{"compound": "LaAg4Al3", "space_group": "R-3m, no. 166", "method": "OFR2", "computed band gap [eV]": 0.0}
{"compound": "Eu2AuGe", "space_group": "Fm-3m, no. 225", "system": "+1.5% [001]/[110] shear strain", "method": "LDA (VWN)", "net magnetic moment μ [Bohr magnetons per atom]": 3.4}
{"compound": "Ba2Pd3SiZn4", "space_group": "C222", "method": "HSE06", "computed band gap [eV]": 0.0}
{"compound": "Cr5W4", "space_group": "P-3m1", "method": "PBEsol", "D(E) averaged from about 0.2 eV below to about 0.2 eV above EF [states/eV per atom]": 0.645}
{"compound": "LiH3O2", "space_group": "C2/m, no. 12", "system": "-0.75% isotropic strain within the (001) plane", "method": "HSE06+BSE", "electron–hole binding energy of the lowest direct excitonic state [eV]": 1.298, "photon energy of the first optically allowed exciton resonance [eV]": 5.792, "n at 589 nm including e–h interaction": 1.579, "expt.": "unstrained LiH3O2 (monoclinic, C2/m): refractive index = 1.46 (at 589 nm, least principal value, 298 K)"}
{"compound": "LiScTe2", "space_group": "P-3m1, no. 164", "method": "PET-MAD-S 1.6 (machine-learned potential)", "V/N [Å³ per atom]": 26}
{"compound": "SrTiO3", "space_group": "P4mm, no. 99", "system": "keeping the BaTiO3 lattice", "method": "HSE06", "computed minimum vertical band gap [eV]": 3.993, "expt.": "unstrained SrTiO3 (cubic perovskite, Pm-3m): smallest direct gap = 3.75 eV"}
{"compound": "Pb2ZrTiO6", "space_group": "Pmm2, no. 25", "system": "-1.5% isotropic strain within the (001) plane", "method": "PBEsol", "E(ε) − E(0) [meV/atom]": 3.249, "average in-plane stress (tensile positive) [GPa]": -2.377}
{"compound": "Ti2VSi3", "space_group": "Amm2", "system": "+0.5% biaxial strain in the (010) plane", "method": "r²SCAN", "lattice constant a [Å]": 3.583, "cell parameter along the b axis [Å]": 3.727, "unit-cell parameter c [Å]": 12.55, "crystal density [g/cm^3]": 4.578, "⟨dNN⟩ [Å]": 2.590, "d_min(V–first shell) [Å]": 2.595}
{"compound": "Li3BiO4", "space_group": "I-43m", "system": "on the lattice of Li3NbO4", "method": "DD-RSH-CAM", "computed band gap [eV]": 4.7}
{"compound": "half-Heusler TiPdGe", "method": "SevenNet-0 (machine-learned potential)", "modulus of rigidity (Hill average) [GPa]": 12.64, "E_VRH [GPa]": 36.67, "relative energy E_rel (reference: Pnma structure) [meV/atom]": 92.02, "Hill-averaged Poisson ratio": 0.450, "longitudinal wave velocity of the polycrystalline aggregate [km s⁻¹]": 4.437, "aggregate shear-wave velocity VS [km s⁻¹]": 1.333}
{"compound": "Y2RePt3Si4", "space_group": "P-4m2, no. 115", "system": "(001) in-plane biaxial strain of +4.5%, no out-of-plane cell relaxation", "method": "r²SCAN", "⟨dNN⟩ [Å]": 2.641, "d_min(Re–first shell) [Å]": 2.502, "maximum distance from Re to its first-shell neighbors [Å]": 2.502}
{"compound": "Ni2Cu2Al3", "space_group": "I4mm", "method": "PBEsol+DMFT", "maximum long-time d-shell magnetic moment in the paramagnetic phase [Bohr magnetons]": 0.048, "largest instantaneous d-electron local moment [Bohr magnetons]": 0.933, "ratio of the quasiparticle effective mass to the band mass": 1.118}
{"compound": "PtP", "space_group": "R-3m", "method": "optB88-vdW", "D(E) averaged from about 0.2 eV below to about 0.2 eV above EF [states/eV per atom]": 0.517, "mean Fermi speed [10⁵ m/s]": 6.358}
{"compound": "TeSe3O", "space_group": "P1, no. 1", "system": "+1.5% isotropic strain within the (001) plane", "method": "DD-r2SCANH", "computed band gap [eV]": 1.7}
{"compound": "PdNi12Ag3", "space_group": "P4/mmm", "method": "PBEsol+DMFT", "maximum long-time d-shell magnetic moment in the paramagnetic phase [Bohr magnetons]": 0.412, "largest instantaneous d-electron local moment [Bohr magnetons]": 1.029, "ratio of the quasiparticle effective mass to the band mass": 2.734}
{"compound": "ScCu4Cd", "space_group": "F-43m", "method": "LDA", "V/N [Å³ per atom]": 13}
{"compound": "As2SSe2", "space_group": "R-3m, no. 166", "system": "ε = +2.4% along [11-20], all other strain components zero", "method": "TM", "conduction-band effective mass [m0]": 0.15}
{"compound": "CoAg2Cu2", "space_group": "I4/mmm", "system": "+2% biaxial strain in the (001) plane", "method": "EAM (force field)", "V/N [Å³ per atom]": 14}
{"compound": "La2CoPtO6", "space_group": "P21/c, no. 14", "system": "ferromagnetic", "method": "PBEsol", "computed band gap [eV]": 0.0}
{"compound": "Sn5C4O", "space_group": "Immm", "system": "+1.5% biaxial strain in the (001) plane", "method": "PBEsol", "D(E) averaged from about 0.2 eV below to about 0.2 eV above EF [states/eV per atom]": 0.156, "E(ε) − E(0) [meV/atom]": 6.114, "average in-plane stress (tensile positive) [GPa]": 4.596}
{"compound": "Pd9AuSn2", "space_group": "P-3m1", "method": "PBEsol", "enthalpy of formation [eV/atom]": -0.3}
{"compound": "TaMoSi2C4", "space_group": "P3m1, no. 156", "method": "PBEsol", "enthalpy of formation [eV/atom]": 0.2}
{"compound": "Ga2Al2NP3", "space_group": "P3m1, no. 156", "method": "MS2", "computed minimum vertical band gap [eV]": 0.526}
{"compound": "AgIn2Sb", "space_group": "P4/mmm, no. 123", "method": "PBEsol", "V/N [Å³ per atom]": 25}
{"compound": "Cs3RbNa2BiAs", "space_group": "P3m1, no. 156", "method": "PBEsol", "enthalpy of formation [eV/atom]": -0.4}
{"compound": "C8H6BrN3O2", "space_group": "P-1", "system": "at 2 GPa", "method": "r2SCAN0", "computed minimum vertical band gap [eV]": 4.789}
{"compound": "ZnTe", "space_group": "P6422", "system": "at 4 GPa", "method": "PBEsol", "computed minimum vertical band gap [eV]": 0.797, "expt.": "ZnTe (F-43m) at ambient pressure: band gap = 2.26 eV (bulk)"}
{"compound": "CaPb3", "space_group": "Pm-3m, no. 221", "system": "-2% isotropic strain within the (001) plane", "method": "LDA", "computed band gap [eV]": 0.0, "expt.": "unstrained CaPb3 (L1_2, Pm-3m): band gap = 0 eV (a metal, no gap)"}
{"compound": "InGeS3", "space_group": "P-31m, no. 162", "method": "r2SCAN+D3(BJ)", "lattice constant a [Å]": 6.292, "unit-cell parameter c [Å]": 6.534, "crystal density [g/cm^3]": 4.205, "⟨dNN⟩ [Å]": 2.311}
{"compound": "FeCo9Pd2", "space_group": "P3m1, no. 156", "method": "EAM (force field)", "modulus of rigidity (Hill average) [GPa]": 55.33, "E_VRH [GPa]": 150.0, "stiffness matrix element C11 [GPa]": 247.4, "stiffness matrix element C12 [GPa]": 154.4, "stiffness matrix element C13 [GPa]": 115.8, "stiffness matrix element C33 [GPa]": 292.4}
{"compound": "Ag2PbSiSe2Te2", "space_group": "C2, no. 5", "method": "MACE-MPA-0 (machine-learned potential)", "remark": "without LO-TO splitting", "highest phonon wavenumber at q = 0 (without LO–TO splitting) [1/cm]": 352}